Simulation summary

Co2In3AgCu4 [Amm2] was studied in r2SCAN, where its energy of formation equals 0.15 eV per atom.